Computed values

[r²SCAN+U] monoclinic CaBiNiO5 in P21/c, monoclinic: net moment = 0.00 μB per atom